[PBEsol] Sr2PtPd3Ga4 (P-4m2), neutral Ga vacancy (site 3 of 3), 30-atom cell, from the pure elements: formation energy E_f = 1.78 eV
[r2SCAN+rVV10] Fe1 O3 Rb3 (No. 12), point defect In_Fe, 1 in every 4 substituted (remark: doubtful: it includes the strain energy of another functional's geometry): substitution energy E_sub = 0.48 eV
[PBEsol] F6 Fe1 Y1 (No. 225), (001) face, 8.2 Å slab: net magnetic moment μ = 0.62 μB/atom
[PBEsol] Fe9CoPt2 (P4/mmm): lattice constant a = 4.019 angstrom, lattice parameter c = 8.944 angstrom
[r2SCAN] Ge3 Pd3 Si1 Zr1 (No. 6), neutral point defect V_Ge (next to 4 Ge, 5 Pd and 1 Zr), relative to the pure elements, supercell of 32 atoms: formation energy E_f = 0.36 eV
[EAM (force field)] Co3 Cu3 Ni1 (No. 160), (11-20) face, 6.2 Å slab: surface energy = 1.99 J/m2
[PET-OMat-S (machine-learned potential)] Cd1 Mg1 S3 Zn1 (No. 8), neutral point defect V_S (next to 1 Cd, 2 Mg and 1 Zn), relative to the pure elements, supercell of 36 atoms: formation energy E_f = 3.42 eV
[PBEsol] As4 Ba2 In2 Sr1 (No. 2), neutral point defect V_As (3-fold site), relative to the pure elements, supercell of 36 atoms: formation energy E_f = 1.77 eV
[r2SCAN] In3AlP2Sb2 (Cmm2), As substituting for Sb, 1 in 8: lattice constant a = 8.574 angstrom, lattice parameter b = 8.644 angstrom, lattice parameter c = 6.106 angstrom, average distance from the dopant site to its 4 nearest neighbors = 2.601 angstrom, relative change in volume per atom = -1.424 %
[PBEsol+DMFT] Co1 Mo2 Ti3 (No. 123): largest lasting magnetic moment of any d shell in the paramagnetic regime = 0.265 μB, maximum instantaneous local moment of a d shell = 1.776 μB, quasiparticle mass enhancement 1/Z = 1.240
[HSE06] Au2 Sn3 (No. 167), (10-11) face, 11.7 Å slab: density of electronic states g(E) within roughly 0.2 eV on either side of the Fermi level = 0.396 states/eV per atom
[HISS] Ni3 Rh1 Ta2 (No. 38): theoretical energy band gap = 0.00 eV
[HSE06] CdAs2 (P41212), (001) surface, 20.6 Å film: theoretical direct band gap = 1.726 eV
[optPBE-vdW] Fe4 Mo1 (No. 87), (101) face, 7.9 Å slab (remark: doubtful): density of electronic states g(E) within roughly 0.2 eV on either side of the Fermi level = 0.975 states/eV per atom, spin polarization near the Fermi level = -14.60 %, highest spin moment of any atom = 2.560 μB
[PBEsol] δ-WC, point defect Mg_W, with 6.25% magnesium: density of electronic states g(E) within roughly 0.4 eV on either side of the Fermi level = 0.304 states/eV per atom
[HSE06] Cu2 Ga2 Sc1 Y1 (No. 164), point defect Ta_Sc, 1 in every 6 substituted: density of electronic states g(E) within roughly 0.4 eV on either side of the Fermi level = 0.422 states/eV per atom
[sX-LDA] Cd6 S2 Se1 Te3 (No. 8): theoretical widest DOS gap near the Fermi level EF = 0.923 eV, theoretical electronic gap between occupied and empty levels = 0.923 eV
[r2SCAN] Li2NiO3 (C2/m), (010) surface, 12.6 Å film (remark: doubtful): electron affinity χ = 5.73 eV
[r2SCAN] Hf2 Pd1 Si2 (No. 12), (100) face, 13.4 Å slab: surface energy = 2.15 J/m2
[PBEsol] Ag2 Ga1 S4 Sc1 (No. 82): lattice constant a = 5.624 angstrom, lattice parameter c = 11.17 angstrom
[r2SCAN] Ge6 Ir4 La1 (No. 121), (001) face, 8.9 Å slab: electron work function = 4.75 eV
[LDA] Ir3Ni5Si8 (Cm): density of electronic states g(E) within roughly 0.4 eV on either side of the Fermi level = 0.243 states/eV per atom
[r2SCAN] Ge1 La1 Rh1 (No. 109), (110) face, 6.1 Å slab: density of electronic states g(E) within roughly 0.2 eV on either side of the Fermi level = 0.748 states/eV per atom
[r2SCAN] CsAsH (C2/m), Si substituting for As, 1 in 12: lattice constant a = 12.21 angstrom, lattice parameter b = 5.676 angstrom, lattice parameter c = 5.157 angstrom, d_avg (doped site to nearest atom) = 1.556 angstrom, relative change in volume per atom = 0.506 %
[r2SCAN] Ag1 In1 Pt1 Sc1 (No. 216), (110) face, 9.3 Å slab: surface energy = 1.14 J/m2
[HISS] Rh2InP (Pmmn): density of electronic states g(E) within roughly 0.2 eV on either side of the Fermi level = 0.223 states/eV per atom
[TM] ZnInNO (Pmc21), (010) surface, 17.4 Å film: electron affinity χ = 5.21 eV
[r2SCAN] MgZnTe2 (Pna21): atomic volume = 31.2 Å³ per atom
[r2SCAN] Al2 As4 In5 N3 (No. 160), point defect Mg_In (site 5 of 5), 1 in every 15 substituted: substitution energy E_sub = -0.80 eV
[MACE-MPA-0 (machine-learned potential)] P1 Sb3 Sn2 Zn2 (No. 5), point defect In_Zn, 1 in every 8 substituted: substitution energy E_sub = 0.18 eV
[HSE06] Ge2 Hf1 O8 Ti1 (No. 47): theoretical widest DOS gap near the Fermi level EF = 2.990 eV, theoretical electronic gap between occupied and empty levels = 2.990 eV
[PBEsol] Ga3 Mg2 Pd1 (No. 194): atomic volume = 16.7 Å³ per atom